Calculated properties

According to r2SCAN, orthorhombic HfAs2 in Pnma, orthorhombic has a principal component of the electric field gradient at the arsenic nucleus of -23.01 10²¹ V/m², an As quadrupolar asymmetry parameter ηQ of 0.02, a ⁷⁵As nuclear quadrupole resonance (NQR) frequency of 86.5 MHz and a CQ(⁷⁵As) of 173.0 MHz.